At the r2SCAN level, Ni at the Ru(0001)/Si-terminated 3C-SiC(111) coincidence interface (areal solute density 1/0.76 nm⁻², commensurate 4:3 surface cells, θ = 30°, ε(SiC) = 1.4%, 1.4%) (remark: not checked against measurements; an idealized interface, with no sites tried inside the SiC; includes a transfer of charge that parted faces wouldn't have) shows a fracture-surface segregation energy of a solute from a substitutional site in bulk Ru to the SiC fracture surface, negative if bound of -0.24 eV.
According to r2SCAN, the 10 O atoms (those within 4 Å of the defect) at an O vacancy (charge 0; the missing O was bonded to 1 Ga and 2 Zn; nearest metals Ga at 1.5 Å, Zn at 1.6 Å, Zn at 1.8 Å, Zn at 2.9 Å and Zn at 3.8 Å) in amorphous Ga-Zn-O with Ga:Zn = 1:1 (remark: not checked against measurements; a learned potential made the glass) has an average initial-state O 1s core-level binding energy shift relative to the same atoms in the defect-free structure of 0.03 eV.
At the DD-PBE0 on HSE06 geometries level, Rh_Zn in wurtzite zinc oxide (P63mc) (charge +1, spin 1, about C3v symmetry, nucleus: O with 3 Zn at 1.97 to 2.01 Å and 1 Rh at 2.04 Å, 2.04 Å from the atom with the most spin, mean of 3 alike) shows a ¹⁷O isotropic hyperfine coupling constant of -27.5 MHz, an axial component of the ¹⁷O hyperfine tensor, (A∥ − A_iso)/2 of -7.16 MHz, a ¹⁷O nuclear quadrupole coupling e²Qq/h of 2.63 MHz and a net spin within the atom's Voronoi cell of 0.173 electrons.
At the r2SCAN+rVV10 level, a bilayer of WSSe (S-W-Se from the bottom) on WSSe (Se-W-S from the bottom) sliding from AbA BcB to AbA CaC stacking (under a vertical pressure of 2 GPa, sites lettered from the bottom, anions in capitals) (remark: not checked against measurements) shows a Frenkel-Kontorova shear soliton energy of 1.275 eV/nm, a FK-model line energy of a tensile stacking boundary of 2.024 eV/nm and a tensile DW width (FK model) of 5.21 nm.